DFT results

With r2SCAN0, we obtain for Ba16Zr7RuO32 in P4/mmm a crystal density of 6.19 g/cm^3 and an E_hull (compound itself excluded from the hull) of -4 meV per atom.
With r2SCAN, we obtain for Ag8Mg3Ga4WF28 in P1 a crystal density of 5.64 g/cm^3 and an E_coh of 4.04 eV/atom.